We ran one-shot HSE06 on r2SCAN+rVV10 orbitals and geometries on a freestanding (001)-oriented tetragonal ZrO2 (P42/nmc) thin film with a thickness of 8 cation layers (top and bottom surfaces each with 2 H2O added per 26 Å², Miller indices of the 3.6 × 3.6 × 5.2 Å cell) (remark: this method missed its lab check; it may have no barrier to the lower form; sensitive to the arrangement of H; only metastable; the k-mesh can miss a band edge) and found that its depth of the bulk valence band maximum below the average of the two surface vacuum levels is 7.58 eV.

When a slab model of the orthorhombic Pca21 Hf0.5Zr0.5O2 (011) surface (free-standing, 8 cation layers) (polar axis along c, alternating Hf and Zr planes, 1 HCl adsorbed per 37 Å² surface cell on each side) is calculated with r2SCAN+rVV10 (remark: the same calculation in HSE06 missed its lab check; it may have no barrier to the lower form; sensitive to the arrangement of H; only metastable; the k-mesh can miss a band edge), the ionization energy from the bulk VBM at the positive polar surface is 6.67 eV and the ionisation potential from the bulk valence band maximum at the negatively polarised face is 9.27 eV.